DFT results

Compound & Case & Method & Remark & ΔS$_{rxn}$ at 298 K and 1 bar [J/(mol K)] & Change in zero-point energy on reaction [kJ/mol] \\
\hline
the gas-phase ligand exchange IrCl(CO)3 + BH3 → IrH(CO)3 + BH2Cl & - & ωB97X-D3(BJ) & - & 21.0 & 1.4 \\
gas-phase abstraction Ru(Me-amd)2(CO)2 + H → Ru(CH3NC(CH2)NCH3)(Me-amd)(CO)2 + H2 & Me-amd: N,N'-dimethylacetamidinate & ωB97X-D3(BJ) & - & 9.4 & -9.1 \\
gas-phase reaction MoO2Br2 + Si(OH)(CH3)(OSiH3)2 → MoO(OSi(CH3)(OSiH3)2)(OH)Br2 & second reactant: a molecular model of a silanol beside a methyl; surface modeled: a low-k organosilicate & ωB97X-D3(BJ) & the new group bends back onto the metal, which a surface may not allow & -218.3 & 6.5 \\
the gas-phase oxidative addition RhCl(CO) + H2 → RhH2Cl(CO) & - & ωB97X-D3(BJ) & - & -115.1 & 16.8 \\
vapor-phase ligand metathesis of Ga(CH$_3$)$_3$ with BH$_3$ giving GaH(CH$_3$)$_2$ and BH$_2$CH$_3$ & - & ωB97X-D3(BJ) & - & 20.3 & 1.9 \\
gas-phase reaction MoO2Br2 + Si(CH3)(OSiH3)3 → MoO2(CH3)Br + SiBr(OSiH3)3 & second reactant: a molecular model of a methyl; surface modeled: a low-k organosilicate & ωB97X-D3(BJ) & - & 24.8 & -4.0 \\
the gas-phase ligand exchange RhCl3 + Si2H6 → RhHCl2 + SiH3SiH2Cl & - & ωB97X-D3(BJ) & a ground state's spin is unsure & 32.3 & -1.1 \\
gas-phase abstraction NbH3Cp2 + H → NbH2Cp2 + H2 & - & ωB97X-D3(BJ) & - & 25.2 & 0.5 \\